{"compound": "Rh2SeSCl2", "space_group": "Cm", "method": "r²SCAN+rVV10 shifted to the HSE06 gap", "refractive index at long wavelengths": 2.90, "electronic permittivity": 8.41, "refractive index at 589 nm": 3.36, "birefringence at long wavelengths": 0.480, "birefringence at 589 nm": 0.589, "onset of direct absorption at 1 per μm [eV]": 2.25}
{"compound": "monoclinic NdOHSe", "space_group": "P2₁/m", "method": "r²SCAN shifted to the HSE06 gap", "refractive index at long wavelengths": 2.23, "electronic permittivity": 4.96, "refractive index at 589 nm": 2.34, "birefringence at long wavelengths": 0.269, "birefringence at 589 nm": 0.338, "Abbe number": 15}
{"compound": "double half-Heusler NiFeTi₂Sb₂", "method": "r²SCAN shifted to the HSE06 gap", "refractive index at long wavelengths": 4.37, "electronic permittivity": 19.1, "refractive index at 589 nm": 5.95, "birefringence at long wavelengths": 0.045, "birefringence at 589 nm": 0.374, "onset of direct absorption at 1 per μm [eV]": 1.52}
{"compound": "C10H12S4", "space_group": "P-1", "method": "r²SCAN+rVV10 shifted to the HSE06 gap", "refractive index at long wavelengths": 1.95, "electronic permittivity": 3.79, "refractive index at 589 nm": 2.02, "birefringence at long wavelengths": 0.498, "birefringence at 589 nm": 0.571, "Abbe number": 14}
{"compound": "monoclinic CrYTlBr₆", "space_group": "C2", "method": "r²SCAN+U+rVV10 shifted to the HSE06 gap", "refractive index at long wavelengths": 1.87, "electronic permittivity": 3.52, "refractive index at 589 nm": 1.92, "birefringence at long wavelengths": 0.032, "birefringence at 589 nm": 0.036, "Abbe number": 23}
{"compound": "triclinic Re₃TlS₄Cl₂", "space_group": "P-1", "method": "r²SCAN+rVV10 shifted to the HSE06 gap", "refractive index at long wavelengths": 2.84, "electronic permittivity": 8.07, "refractive index at 589 nm": 3.12, "birefringence at long wavelengths": 0.138, "birefringence at 589 nm": 0.206, "onset of direct absorption at 1 per μm [eV]": 2.75}
{"compound": "tetragonal ZnCaSi₂N₄", "space_group": "I-4", "method": "r²SCAN shifted to the HSE06 gap", "refractive index at long wavelengths": 2.14, "electronic permittivity": 4.57, "refractive index at 589 nm": 2.19, "birefringence at long wavelengths": 0.038, "birefringence at 589 nm": 0.038, "Abbe number": 33}
{"compound": "tetragonal LuLiOSe", "space_group": "P4/nmm", "method": "r²SCAN shifted to the HSE06 gap", "refractive index at long wavelengths": 2.29, "electronic permittivity": 5.23, "refractive index at 589 nm": 2.38, "birefringence at long wavelengths": 0.109, "birefringence at 589 nm": 0.131, "Abbe number": 20}
{"compound": "rhombohedral PtHgSr₃O₆", "space_group": "R-3c", "method": "r²SCAN shifted to the HSE06 gap", "refractive index at long wavelengths": 2.19, "electronic permittivity": 4.78, "refractive index at 589 nm": 2.27, "birefringence at long wavelengths": 0.204, "birefringence at 589 nm": 0.255, "onset of direct absorption at 1 per μm [eV]": 3.41}
{"compound": "monoclinic TiRb₂HF₇", "space_group": "P2₁/m", "method": "r²SCAN shifted to the HSE06 gap", "refractive index at long wavelengths": 1.46, "electronic permittivity": 2.14, "refractive index at 589 nm": 1.47, "birefringence at long wavelengths": 0.029, "birefringence at 589 nm": 0.031, "Abbe number": 62}
{"compound": "cubic ZrGeF₆", "space_group": "Fm-3m", "method": "r²SCAN shifted to the HSE06 gap", "refractive index at long wavelengths": 1.52, "electronic permittivity": 2.31, "refractive index at 589 nm": 1.54, "Abbe number": 39, "onset of direct absorption at 1 per μm [eV]": 5.90, "calculated onset above band gap [eV]": 0.04}
{"compound": "Rb4ZnBi2", "space_group": "R-3m", "method": "r²SCAN+rVV10 shifted to the HSE06 gap", "refractive index at long wavelengths": 2.47, "electronic permittivity": 6.09, "refractive index at 589 nm": 3.22, "birefringence at long wavelengths": 0.590, "birefringence at 589 nm": 1.567, "onset of direct absorption at 1 per μm [eV]": 1.58}
{"compound": "MgCd2Cl6", "space_group": "C2/m", "method": "r²SCAN+rVV10 shifted to the HSE06 gap", "refractive index at long wavelengths": 1.80, "electronic permittivity": 3.24, "refractive index at 589 nm": 1.83, "birefringence at long wavelengths": 0.042, "birefringence at 589 nm": 0.045, "Abbe number": 41}
{"compound": "monoclinic P₂Se", "space_group": "P2₁/m", "method": "r²SCAN+rVV10 shifted to the HSE06 gap", "refractive index at long wavelengths": 4.22, "electronic permittivity": 17.8, "refractive index at 589 nm": 3.66, "birefringence at long wavelengths": 1.611, "birefringence at 589 nm": 1.090, "onset of direct absorption at 1 per μm [eV]": 0.92}
{"compound": "monoclinic C₁₃H₁₁NOS", "space_group": "P2₁", "method": "r²SCAN+rVV10 shifted to the HSE06 gap", "refractive index at long wavelengths": 1.83, "electronic permittivity": 3.34, "refractive index at 589 nm": 1.88, "birefringence at long wavelengths": 0.151, "birefringence at 589 nm": 0.172, "Abbe number": 23}
{"compound": "K2Mn2C12O12·2H2O", "space_group": "P21/c", "method": "r²SCAN+rVV10 shifted to the HSE06 gap", "refractive index at long wavelengths": 1.75, "electronic permittivity": 3.07, "refractive index at 589 nm": 1.79, "birefringence at long wavelengths": 0.066, "birefringence at 589 nm": 0.074, "Abbe number": 23}
{"compound": "La2OsO5", "space_group": "I4/m", "method": "r²SCAN shifted to the HSE06 gap", "refractive index at long wavelengths": 2.31, "electronic permittivity": 5.33, "refractive index at 589 nm": 2.53, "birefringence at long wavelengths": 0.226, "birefringence at 589 nm": 0.492, "onset of direct absorption at 1 per μm [eV]": 2.07}
{"compound": "monoclinic SmPr₂Rb₃Se₆", "space_group": "C2/m", "method": "r²SCAN+rVV10 shifted to the HSE06 gap", "refractive index at long wavelengths": 2.27, "electronic permittivity": 5.18, "refractive index at 589 nm": 2.43, "birefringence at long wavelengths": 0.125, "birefringence at 589 nm": 0.175, "Abbe number": 9.6}
{"compound": "cubic UPtRb₂O₆", "space_group": "Fm-3m", "method": "r²SCAN shifted to the HSE06 gap", "refractive index at long wavelengths": 2.47, "electronic permittivity": 6.13, "refractive index at 589 nm": 2.65, "Abbe number": 9.9, "onset of direct absorption at 1 per μm [eV]": 3.16, "calculated onset above band gap [eV]": 0.44}
{"compound": "NdSeCl", "space_group": "Pnma", "method": "r²SCAN+rVV10 shifted to the HSE06 gap", "refractive index at long wavelengths": 2.27, "electronic permittivity": 5.17, "refractive index at 589 nm": 2.40, "birefringence at long wavelengths": 0.187, "birefringence at 589 nm": 0.259, "Abbe number": 13}
{"compound": "Ba3TaN3Cl2", "space_group": "P63cm", "method": "r²SCAN shifted to the HSE06 gap", "refractive index at long wavelengths": 2.12, "electronic permittivity": 4.51, "refractive index at 589 nm": 2.21, "birefringence at long wavelengths": 0.066, "birefringence at 589 nm": 0.069, "Abbe number": 16}
{"compound": "CsHF3", "space_group": "P21/c", "method": "r²SCAN shifted to the HSE06 gap", "refractive index at long wavelengths": 1.51, "electronic permittivity": 2.28, "refractive index at 589 nm": 1.55, "birefringence at long wavelengths": 0.273, "birefringence at 589 nm": 0.343, "Abbe number": 14}
{"compound": "trigonal CrYSeO₆", "space_group": "P-31c", "method": "r²SCAN+U shifted to the HSE06 gap", "refractive index at long wavelengths": 1.98, "electronic permittivity": 3.94, "refractive index at 589 nm": 2.03, "birefringence at long wavelengths": 0.103, "birefringence at 589 nm": 0.120, "Abbe number": 33}
{"compound": "orthorhombic Ge₂SiO₆", "space_group": "Ibam", "method": "r²SCAN shifted to the HSE06 gap", "refractive index at long wavelengths": 1.56, "electronic permittivity": 2.43, "refractive index at 589 nm": 1.57, "birefringence at long wavelengths": 0.011, "birefringence at 589 nm": 0.011, "Abbe number": 63}
{"compound": "Ca4Mn2O7", "space_group": "Cmce", "method": "r²SCAN+U shifted to the HSE06 gap", "refractive index at long wavelengths": 1.99, "electronic permittivity": 3.96, "refractive index at 589 nm": 2.04, "birefringence at long wavelengths": 0.084, "birefringence at 589 nm": 0.090, "Abbe number": 26}
{"compound": "trigonal LiPF", "space_group": "P-3m1", "method": "r²SCAN+rVV10 shifted to the HSE06 gap", "refractive index at long wavelengths": 2.26, "electronic permittivity": 5.09, "refractive index at 589 nm": 2.40, "birefringence at long wavelengths": 0.524, "birefringence at 589 nm": 0.666, "Abbe number": 10}
{"compound": "monoclinic NaYI₄O₁₂", "space_group": "Cc", "method": "r²SCAN+rVV10 shifted to the HSE06 gap", "refractive index at long wavelengths": 1.99, "electronic permittivity": 3.97, "refractive index at 589 nm": 2.04, "birefringence at long wavelengths": 0.075, "birefringence at 589 nm": 0.082, "Abbe number": 27}
{"compound": "monoclinic PuAc₂K₃Se₆", "space_group": "C2/m", "method": "r²SCAN+rVV10 shifted to the HSE06 gap", "refractive index at long wavelengths": 2.07, "electronic permittivity": 4.29, "refractive index at 589 nm": 2.14, "birefringence at long wavelengths": 0.111, "birefringence at 589 nm": 0.133, "Abbe number": 21}
{"compound": "RbLa2CuS4", "space_group": "Cmcm", "method": "r²SCAN+rVV10 shifted to the HSE06 gap", "refractive index at long wavelengths": 2.34, "electronic permittivity": 5.49, "refractive index at 589 nm": 2.52, "birefringence at long wavelengths": 0.134, "birefringence at 589 nm": 0.167, "onset of direct absorption at 1 per μm [eV]": 3.09}
{"compound": "SrCo(AsO4)(OH)", "space_group": "P212121", "method": "r²SCAN+U shifted to the HSE06 gap", "refractive index at long wavelengths": 1.79, "electronic permittivity": 3.20, "refractive index at 589 nm": 1.82, "birefringence at long wavelengths": 0.013, "birefringence at 589 nm": 0.014, "Abbe number": 44}
{"compound": "orthorhombic ZrInAgS₄", "space_group": "Imma", "method": "r²SCAN shifted to the HSE06 gap", "refractive index at long wavelengths": 2.80, "electronic permittivity": 7.86, "refractive index at 589 nm": 3.29, "birefringence at long wavelengths": 0.123, "birefringence at 589 nm": 0.209, "onset of direct absorption at 1 per μm [eV]": 1.62}
{"compound": "orthorhombic HfHo₂S₅", "space_group": "Pnma", "method": "r²SCAN shifted to the HSE06 gap", "refractive index at long wavelengths": 2.77, "electronic permittivity": 7.67, "refractive index at 589 nm": 2.99, "birefringence at long wavelengths": 0.050, "birefringence at 589 nm": 0.065, "onset of direct absorption at 1 per μm [eV]": 2.54}